DFT-LDA predicts that the (010) surface of HfNbO4 (Pmmn) (3.6 Å film) (remark: doubtful: it includes the strain energy of another functional's geometry) has a surface energy of 1.16 J/m². HSEsol gives the (001) facet of Hf3TiO8 (Immm) (10.0 Å film) an electron affinity of 4.84 eV. GGA-PBEsol predicts that Cd substituting for Al in zinc-blende AlP (F-43m) (1 in 27) (remark: doubtful) has a net spin moment of the cell of 0.119 μB and a largest spin moment on one atom of 0.007 μB. HSE gives Sn2SiGe (Imm2) (remark: doubtful: the step to a band edge, which was taken from another method's bands, may not hold here) a computed band gap of 0.00 eV. HSE predicts that GeSb2S2Te2 (R3m) has a computed smallest direct gap of 1.027 eV. GGA-PBEsol gives the (0001) facet of Pt2Ga3 (P-3m1) (10.5 Å film) a work function of 4.38 eV. DFT-LDA gives the (100) facet of NiCu2 (C2/m) (3.8 Å film) (remark: doubtful) a density of states within about 0.2 eV of the Fermi level of 1.148 states/eV per atom. GGA-PBEsol gives O replacing N (next to 1 Ge and 3 Si) in GeSi2N4 (Imma) (1 in 16) a substitution energy of -0.81 eV. PBE+D3(BJ) gives a neutral Se-on-S antisite (site 2 of 3) in Pt3TeS3Se2 (Cm) (27-atom cell, from the pure elements) a defect formation energy of 0.07 eV. SevenNet-0 (machine-learned potential) gives a neutral vacant W site in alpha-tungsten disilicide (27-atom cell, W-rich) a defect formation energy of 1.79 eV. GGA-PBEsol predicts that the (100) facet of delta-Ni3Sb (8.4 Å film) has a surface energy of 1.45 J/m². MACE-MPA-0 (machine-learned potential) predicts that a neutral O interstitial in yttrium dialuminide (YAl2) (Fd-3m) (48-atom cell, Y-rich) has a defect formation energy of -4.22 eV. r²SCAN gives Cd replacing Bi in RbBi2 (Fd-3m) (6.25% Cd) a lattice constant a of 9.592 Å, a mean distance from the doped site to its 6 nearest neighbours of 3.320 Å and a change in volume per atom of -1.660 %. r²SCAN gives Ag replacing Zn in zinc tin antimonide (ZnSnSb2) (I-42d) (10% Ag) a lattice constant a of 6.319 Å, a lattice constant c of 12.67 Å, a mean distance from the doped site to its 4 nearest neighbours of 2.690 Å and a change in volume per atom of 0.198 %. r²SCAN+SOC predicts that Hf2ZrTi2N5 (C2/m) has a density of states within about 0.4 eV of the Fermi level of 0.377 states/eV per atom. LDA (VWN) gives the (10-10) facet of Ti2NbAl3 (P-3m1) (15.6 Å film) a density of states within about 0.2 eV of the Fermi level of 0.791 states/eV per atom.